Calculated properties

Sb8TeSe2 (space group C2/m) was studied in HSEsol, where its theoretical bandgap energy equals 0.0 eV.

hexagonal NbB2 was studied in PET-OMAD-S (machine-learned potential), where its volume per atom equals 9 Å^3/atom.

Within PBEsol, orthorhombic Pd6AuZn2 (001) (space group Fmmm, orthorhombic) (12.0-Å-thick slab) is found to have a near-Fermi-level density of states (DOS, window half-width ≈ 0.2 eV) of 0.698 states/eV per atom.

Within PBEsol, orthorhombic TlO4Cl (100) (9.3-Å-thick slab) is found to have a conduction band minimum below the vacuum level of 2.5 eV.